tetragonal Ga5CuS8 (space group P-42m) was studied in Boltzmann equation in r2SCAN, where its ratio of the best direction's lattice thermal conductivity to the worst's at 300 K by the Boltzmann equation in r2SCAN equals 1.44, its lattice thermal conductivity in its worst direction at 300 K by the Boltzmann equation in r2SCAN equals 7.35 W/(m K), its mean width of the phonons, as a share of their frequency, in r2SCAN at 300 K equals 1.0 % and its mean lattice thermal conductivity at 300 K by the Boltzmann equation in r2SCAN equals 9.50 W/(m K).
wurtz-stannite MnCu2SiS4 was studied in Boltzmann equation in r2SCAN (remark: without scattering by spins), where its ratio of the best direction's lattice thermal conductivity to the worst's at 300 K by the Boltzmann equation in r2SCAN equals 1.25, its lattice thermal conductivity in its worst direction at 300 K by the Boltzmann equation in r2SCAN equals 4.03 W/(m K) and its mean lattice thermal conductivity in r2SCAN at 300 K equals 4.54 W/(m K).
Within Boltzmann equation in r2SCAN+rVV10, rhombohedral InZnSbSe (space group R3m) (remark: without scattering by electrons) is found to have a ratio of the best direction's lattice thermal conductivity to the worst's at 300 K by the Boltzmann equation in r2SCAN of 1.00, a lattice thermal conductivity in its worst direction at 300 K by the Boltzmann equation in r2SCAN of 3.78 W/(m K) and a mean lattice thermal conductivity in r2SCAN with dispersion forces at 300 K of 3.78 W/(m K).
Within Boltzmann equation in r2SCAN+rVV10, tetragonal GaGe2Sb (space group I-42d) (remark: without scattering by electrons) is found to have a ratio of the best direction's lattice thermal conductivity to the worst's at 300 K by the Boltzmann equation in r2SCAN of 1.05, a lattice thermal conductivity in its worst direction at 300 K by the Boltzmann equation in r2SCAN of 20.43 W/(m K) and a mean lattice thermal conductivity in r2SCAN with dispersion forces at 300 K of 21.2 W/(m K).
rhombohedral InGd3O6 (space group R-3) was studied in Boltzmann equation in r2SCAN (remark: without scattering by spins), where its ratio of the best direction's lattice thermal conductivity to the worst's at 300 K by the Boltzmann equation in r2SCAN equals 1.15, its lattice thermal conductivity in its worst direction at 300 K by the Boltzmann equation in r2SCAN equals 9.68 W/(m K) and its mean lattice thermal conductivity in r2SCAN at 300 K equals 10.6 W/(m K).
orthorhombic holmium chromite was studied in Boltzmann equation in r2SCAN (remark: without scattering by spins), where its ratio of the best direction's lattice thermal conductivity to the worst's at 300 K by the Boltzmann equation in r2SCAN equals 1.11, its lattice thermal conductivity in r2SCAN at 300 K in the worst direction equals 8.87 W/(m K) and its mean lattice thermal conductivity at 300 K by the Boltzmann equation in r2SCAN equals 9.28 W/(m K).
rhombohedral GdKTe2 (space group R-3m) was studied in Boltzmann equation in r2SCAN (remark: without scattering by spins), where its ratio of the best direction's lattice thermal conductivity to the worst's at 300 K by the Boltzmann equation in r2SCAN equals 2.12, its lattice thermal conductivity in its worst direction at 300 K by the Boltzmann equation in r2SCAN equals 1.60 W/(m K), its mean lattice thermal conductivity at 300 K by the Boltzmann equation in r2SCAN equals 2.78 W/(m K) and its mean lattice thermal conductivity in r2SCAN at 300 K in grains of 50 nm equals 2 W/(m K).
Within Boltzmann equation in r2SCAN, GdBN2 (space group R-3c) (remark: without scattering by spins) is found to have a ratio of the best direction's lattice thermal conductivity to the worst's at 300 K by the Boltzmann equation in r2SCAN of 1.54, a lattice thermal conductivity in its worst direction at 300 K by the Boltzmann equation in r2SCAN of 3.91 W/(m K), a mean lattice thermal conductivity at 300 K by the Boltzmann equation in r2SCAN of 4.62 W/(m K) and a mean lattice thermal conductivity in r2SCAN at 300 K in grains of 50 nm of 2.8 W/(m K).
LiGdCl4 (space group I41/a) was studied in Boltzmann equation in r2SCAN+rVV10 (remark: without scattering by spins), where its ratio of the best direction's lattice thermal conductivity to the worst's at 300 K by the Boltzmann equation in r2SCAN equals 1.14, its lattice thermal conductivity in its worst direction at 300 K by the Boltzmann equation in r2SCAN equals 1.55 W/(m K) and its mean lattice thermal conductivity in r2SCAN with dispersion forces at 300 K equals 1.62 W/(m K).
CuIn2AsTe2 (space group I-4m2) was studied in Boltzmann equation in r2SCAN (remark: without scattering by electrons), where its ratio of the best direction's lattice thermal conductivity to the worst's at 300 K by the Boltzmann equation in r2SCAN equals 1.45, its lattice thermal conductivity in its worst direction at 300 K by the Boltzmann equation in r2SCAN equals 6.70 W/(m K) and its mean lattice thermal conductivity in r2SCAN at 300 K equals 8.7 W/(m K).
Within Boltzmann equation in r2SCAN, rhombohedral FeNi2SbO6 (space group R3) (remark: without scattering by spins) is found to have a ratio of the best direction's lattice thermal conductivity to the worst's at 300 K by the Boltzmann equation in r2SCAN of 1.02, a lattice thermal conductivity in r2SCAN at 300 K in the worst direction of 12.38 W/(m K) and a mean lattice thermal conductivity at 300 K by the Boltzmann equation in r2SCAN of 12.53 W/(m K).
Within Boltzmann equation in r2SCAN, In8SbAs7 (space group F-43m) (remark: without scattering by electrons) is found to have a ratio of the best direction's lattice thermal conductivity to the worst's at 300 K by the Boltzmann equation in r2SCAN of 1.00, a lattice thermal conductivity in its worst direction at 300 K by the Boltzmann equation in r2SCAN of 16.43 W/(m K) and a mean lattice thermal conductivity in r2SCAN at 300 K of 16.4 W/(m K).